Simulation summary

crystal, space group, theory, modulus of elasticity in shear [GPa], tensile modulus [GPa]
RbIn4, I4/mmm, r²SCAN+rVV10, 18, 45
Li2MnI6, R-3, r²SCAN+rVV10, 9, 23